Calculated properties

According to DFT-LDA, ZnMg6O7 (I4/mmm) has a harmonic average of the effective mass of holes over crystal directions of 0.821 m₀.

At the r²SCAN level, BiVY2O8 (I-4m2) (remark: doubtful) shows a harmonic average of the effective mass of holes over crystal directions of 5.440 m₀.

At the BLYP level, CdNaCsTe2 (I-4m2) shows a harmonic average of the effective mass of holes over crystal directions of 0.520 m₀.

At the r²SCAN+D4 level, Ca6Se4S (C2) (remark: doubtful) shows a harmonic average of the effective mass of holes over crystal directions of 2.179 m₀.

At the MGGAC level, In5NP4 (I-4) shows a harmonic average of the effective mass of holes over crystal directions of 0.228 m₀.

According to r²SCAN, AuGaS2 (R-3m) has a harmonic average of the effective mass of holes over crystal directions of 0.551 m₀.

At the GGA-PBEsol level, SnCd2Rb2Te4 (C2/m) shows a harmonic average of the effective mass of holes over crystal directions of 0.657 m₀, a G_H of 11.83 GPa, a VRH-averaged elastic modulus E of 29.91 GPa, a VRH Poisson's ratio of 0.265 and an isotropic aggregate V_P of 2.621 km/s.

According to BEEF-vdW, Ag2BaSiSTe3 (Cm) has a harmonic average of the effective mass of holes over crystal directions of 0.517 m₀.

At the GGA-PBEsol level, GaInB2N4 (I-42m) shows a harmonic average of the effective mass of holes over crystal directions of 0.467 m₀, a G_H of 139.9 GPa, a VRH-averaged elastic modulus E of 351.3 GPa, an elastic modulus C11 of 354.2 GPa and an elastic modulus C12 of 169.2 GPa.

At the OFR2 level, Cd2GeO4 (I-42m) shows a harmonic average of the effective mass of holes over crystal directions of 2.249 m₀.

According to r²SCAN, AgNaCl6 (R-3) (remark: doubtful) has a harmonic average of the effective mass of holes over crystal directions of 3.475 m₀.

At the HSE06+D3(BJ) level, Zn3Sb6SeS2 (Cm) shows a harmonic average of the effective mass of holes over crystal directions of 0.229 m₀ and an alloy formation enthalpy from the R3m parent compounds ZnSb2Se and ZnSb2S of -1.082 meV atom⁻¹.